Calculated properties

Formula & Space group & Theory & Result \\
\hline
As2CsRh2 & I4/mmm & DFT-PBE & volume per atom 25 Å³ per atom \\
Zr2CCl2 & R-3m & vdW-DF3-opt2 & mass per unit volume 4.87 g/cm3; energy relative to competing phases -131 meV atom⁻¹; DOS at E_F 0.31 per eV per atom \\
Na2PO3 & C2/m & DFT-r2SCAN & calculated VBM–CBM gap 5.2 eV \\
BaCuN & C2/c & r2SCAN+rVV10 & mass per unit volume 5.86 g/cm3; energy relative to competing phases -30 meV atom⁻¹; cohesive energy of the solid 4.24 eV atom⁻¹ \\
PbTi3O8 & P-421m & r2SCAN+rVV10 & mass per unit volume 5.93 g/cm3; energy relative to competing phases 37 meV atom⁻¹; cohesive energy of the solid 6.14 eV atom⁻¹ \\
(11-21)-oriented HfOsP surface & P-62m & RPBE & ΔE_ads of undissociated N2 at the RPBE level -0.36 eV \\
(100)-oriented Cl2PtS6 surface & P2_1/c & band alignment in G0W0 (on r2SCAN's bands) & ionisation potential of the most stable crystal face from one-shot GW 7.62 eV; electron affinity χ at the G_0W_0 level 4.42 eV \\
MoS2: monolayer MoS2 with 3 O and 1 Si added, structure c11305 & - & PBEsol & energy referenced to the starting point -0.31 eV \\